DFT results

Q: What does r²SCAN+rVV10 give for triclinic C16H11N2OP (space group #2)?
A: The O 2p PDOS per atom integrated over occupied states is 4.9, the DOS-weighted average of E − E_VBM over occupied O 2p states is -2.07 eV, the N 2p PDOS per atom integrated over occupied states is 3.6 and the DOS-weighted average of E − E_VBM over occupied N 2p states is -3.06 eV.

Task: estimate the DFT (r2SCAN) result for hexagonal Ba3 O9 Ti1 W1 Zn1 (space group #186).
Answer: Ba 5p PDOS per atom integrated over occupied states 5.9, DOS-weighted average of E − E_VBM over occupied Ba 5p states -10.54 eV, Zn 3d PDOS per atom integrated over occupied states 10, DOS-weighted average of E − E_VBM over occupied Zn 3d states -4.17 eV, Ti 3d PDOS per atom integrated over occupied states 2.1 and DOS-weighted average of E − E_VBM over occupied Ti 3d states -2.54 eV

Task: estimate the DFT (r2SCAN) result for hexagonal C3 Ga1 Ti2 Zr2 (space group #194).
Answer: Zr 4d PDOS per atom integrated over occupied states 2.8, Ti 3d PDOS per atom integrated over occupied states 2.7, Ti 3d-band center vs. E_F (occupied states) -2.30 eV, Ga 4s PDOS per atom integrated over occupied states 1.3, Ga 4s-band center vs. E_F (occupied states) -5.73 eV and Ga 4p PDOS per atom integrated over occupied states 2.3

Q: What does r²SCAN+U+rVV10 give for monoclinic Na2Cu(CO3)2·3H2O (space group #14)?
A: The Cu 3d PDOS per atom integrated over occupied states is 9.2, the DOS-weighted average of E − E_VBM over occupied Cu 3d states is -3.12 eV, the H 1s PDOS per atom integrated over occupied states is 0.4, the DOS-weighted average of E − E_VBM over occupied H 1s states is -7.36 eV, the C 2p PDOS per atom integrated over occupied states is 1.4 and the DOS-weighted average of E − E_VBM over occupied C 2p states is -6.30 eV.

Task: estimate the DFT (r2SCAN) result for tetragonal Bi1 Pd2 Sc5 (space group #140).
Answer: Bi 6p PDOS per atom integrated over occupied states 4.0 and Bi 6p-band center vs. E_F (occupied states) -3.35 eV

Task: estimate the r²SCAN+rVV10 result for Laves phase CsBi2.
Answer: Cs 5p PDOS per atom integrated over occupied states 6.0, Cs 5p-band center vs. E_F (occupied states) -9.41 eV, Bi 6s PDOS per atom integrated over occupied states 1.9, Bi 6s-band center vs. E_F (occupied states) -10.58 eV, Bi 6p PDOS per atom integrated over occupied states 3.4 and Bi 6p-band center vs. E_F (occupied states) -2.10 eV

Task: estimate the r²SCAN+U result for monoclinic nickel metasilicate (space group #15).
Answer: Ni 3d PDOS per atom integrated over occupied states 8.2, DOS-weighted average of E − E_VBM over occupied Ni 3d states -2.51 eV, Si 3p PDOS per atom integrated over occupied states 0.9, DOS-weighted average of E − E_VBM over occupied Si 3p states -5.23 eV, O 2p PDOS per atom integrated over occupied states 5.2 and DOS-weighted average of E − E_VBM over occupied O 2p states -3.50 eV

Task: estimate the DFT (r2SCAN) result for monoclinic Mg11 Ni1 Y1 (space group #12).
Answer: Y 4d PDOS per atom integrated over occupied states 2.7, Y 4d-band center vs. E_F (occupied states) -1.16 eV, Ni 3d PDOS per atom integrated over occupied states 9.1 and Ni 3d-band center vs. E_F (occupied states) -1.36 eV

Q: What does DFT (r2SCAN) give for tetragonal Ca2 Pd1 Zn7 (space group #115)?
A: The Pd 4d PDOS per atom integrated over occupied states is 9.6, the Pd 4d-band center vs. E_F (occupied states) is -3.06 eV, the Zn 3d PDOS per atom integrated over occupied states is 10 and the Zn 3d-band center vs. E_F (occupied states) is -7.46 eV.

Q: What does DFT (r2SCAN) give for tetragonal Gd1 O2 Te1 Y1 (space group #107)?
A: The Gd 5d PDOS per atom integrated over occupied states is 1.4, the DOS-weighted average of E − E_VBM over occupied Gd 5d states is -3.99 eV, the Gd 4f PDOS per atom integrated over occupied states is 7.1, the DOS-weighted average of E − E_VBM over occupied Gd 4f states is -4.52 eV, the Y 4d PDOS per atom integrated over occupied states is 1.4 and the DOS-weighted average of E − E_VBM over occupied Y 4d states is -4.01 eV.

Task: estimate the DFT (r2SCAN) result for PrRhIn (space group P-62m).
Answer: In 5p PDOS per atom integrated over occupied states 1.9 and In 5p-band center vs. E_F (occupied states) -2.35 eV

Q: What does DFT (r2SCAN) give for tetragonal Al1 Fe1 Ir2 (space group #123)?
A: The Ir 5d PDOS per atom integrated over occupied states is 8.2, the Ir 5d-band center vs. E_F (occupied states) is -3.98 eV, the Fe 3d PDOS per atom integrated over occupied states is 6.4, the Fe 3d-band center vs. E_F (occupied states) is -4.44 eV, the Al 3p PDOS per atom integrated over occupied states is 2.3 and the Al 3p-band center vs. E_F (occupied states) is -5.43 eV.